We ran r2SCAN on Mn2NiZnC (P4/mmm) and found that its maximum magnetic moment on an individual atom is 3.12 μ_B, its saturation magnetization is 0.00 T, its unsigned degree of spin polarisation at EF is 0.0 % and its energy advantage of parallel spin alignment over the best alternative arrangement is -47 meV per magnetic atom.